We ran RPBE ΔSCF on r²SCAN+rVV10 geometries on an O atom (bonded to C and Si, and to Cu of the surface; one of 2 alike) of intact adsorbed SiMe(OMe)3 on clean (111) surface of copper (coverage 1.14 per nm²) (remark: not checked against measurements; the hole is probably overscreened in this small cell) and found that its core-level O 1s binding-energy shift (relative to O bonded to C and Si in gaseous SiMe(OMe)3, after adding the adsorbate-free surface's work function) is -0.27 eV.

When a cadmium-on-germanium substitution (Cd_Ge) in alpha-GeSe (space group No. 62) is calculated with hybrid DFT (HSE06), the closest cadmium–selenium distance, charge state 0 is 2.67 Å, the off-centre displacement of the Cd atom at charge 0 is 0.45 Å, the closest cadmium–selenium distance, charge state -1 is 2.75 Å, the off-centre displacement of the Cd atom at charge -1 is 0.43 Å, the closest cadmium–selenium distance, charge state -2 is 2.79 Å and the off-centre displacement of the Cd atom at charge -2 is 0.49 Å.

When N2H4 adsorbed on PF3-precovered Mo(110) with 3.6 PF3 per nm² (1.12 nm² cell) is calculated with RPBE//rev-vdW-DF2 (remark: the same calculation in rev-vdW-DF2 missed its lab check on clean surfaces), the adsorbate binding energy (negative = attractive) is -1.35 eV and the adsorption energy penalty vs. the clean surface (positive = weaker binding) is -0.44 eV.

We ran self-consistent HSE06 on r²SCAN+rVV10 geometries on a wurtzite Al0.67Sc0.33N(0001) film sandwiched between N-terminated TiN(111) electrodes under short-circuit conditions (8 cation planes thick, ordered alloy with zigzag chains of the rarer cation, rock-salt TiN strained to fit the film, abrupt single-domain model) (remark: not checked against measurements; the electrode is strained by up to 5.6%; a hybrid is unreliable in the metal) and found that its out-of-plane internal field E_int in the film (positive if parallel to the polarization) is -0.3 MV/cm.

We ran DLPNO-CCSD(T)/CBS//B3LYP-D4 plus ωB97M-V/SMD solvation on the aqueous cleavage of the Si-N bond of SiF3-NHSiH3 (a cluster model of silicon nitride) by HF2⁻ (2 further explicit waters, etchant at 1 mol/L, associative path) (remark: this method missed its lab check; in ωB97M-V/SMD it lies below a neighboring minimum, so is no barrier from that side) and found that its Gibbs free energy of the second transition state (H transfer) relative to the separated reactants at 25 °C is -3.7 kJ mol⁻¹ and its Gibbs energy at 25 °C of the third activated complex (formation of the Si–O bond and transfer of hydrogen) taking the separated reactants as zero is -1.3 kJ mol⁻¹.

We ran LAK on r²SCAN geometries on an O atom (bonded to 3 Ga at 1.85 to 1.92 Å) in amorphous GaZnO_x (Ga/Zn = 2/1) (defect-free, quenched sample 7) (remark: such values missed their lab check; a learned potential made the glass) and found that its ¹⁷O C_Q is 6.14 MHz.

When a Zn atom (bonded to 4 O; 3.28 Å from the defect) at interstitial H (charge +1; as a hydroxyl; nearest metals Zn at 2.3 Å, Zn at 2.4 Å, Zn at 2.4 Å, Ga at 2.6 Å and Zn at 3.1 Å) in amorphous GaZnO_x (Ga/Zn = 1/5) is calculated with DFT (r2SCAN) (remark: not checked against measurements; a learned potential made the glass; includes a lasting rearrangement of the glass; without the cell's charged background, about 0.2 eV higher per unit of positive charge; with the core hole its sign may differ), the Zn 1s binding energy shift without final-state effects, relative to the Zn average in the defect-free film is -0.35 eV and the initial-state Zn 1s core-level shift (CLS) from the same atom's binding energy in the pristine structure is 0.00 eV.

When Al-site Si near the a-Al2O3/a-InGa3Zn2O8 interface (0.3 Å into the amorphous InGa3Zn2O8 from interface 1, at a site bonded to 5 O) is calculated with hybrid DFT (HSE06) (remark: one site in one model; shallow levels aren't counted), the charge state stable throughout the band gap of amorphous InGa3Zn2O8 is 1 e.

When Bi on W's site in WN (space group Pm-3m) is calculated with RPBE on r²SCAN geometries (remark: not checked against measurements), the dissolution energy of Bi with elemental bulk Bi and W as reference states is 6.21 eV.

When a platinum substitutional (Pt_C) in diamond (C) (charge -2, spin 1, about C3v symmetry, nucleus: C with 4 C at 1.52 to 1.55 Å, 3.94 Å from the atom with the most spin, mean of 6 alike) is calculated with PBEsol on HSE06 geometries (remark: the ground state is unsure), the isotropic ¹³C hyperfine coupling constant is 24.6 MHz, the dipolar ¹³C hyperfine coupling constant T (A∥ = a_iso + 2T) is 1.45 MHz and the ∫(ρ↑ − ρ↓) dV over the atom's Voronoi cell is 0.028 electrons.

We ran ωB97M-V/C-PCM//B3LYP-D4 on the aqueous-phase oxidation of InCl2(H2O)-NH2 (a model cluster for InN) with Br2 at the In-N bond (3 further explicit waters, etchant at 1 mol/L, multistep oxidation) (remark: this method missed its lab check; the change with temperature is unreliable; rough, as its top isn't a saddle; the metal has fewer neighbors than in many solids, so may react far more easily than its film; the metal may hold too few waters; ωB97M-V's barriers on metals are below measured ones) and found that its common logarithm of the transition-state theory (TST) rate per bond per second in 1 molar etchant at 80 °C is 2.5.

When the gas-phase protolysis NbCl2F3 + HCl → NbCl3F2 + HF is calculated with ωB97X-D3(BJ), the ΔS_r(T = 298 K, P = 1 bar) is -12.7 J/(mol K) and the zero-point energy correction to the reaction enthalpy is 4.1 kJ mol⁻¹.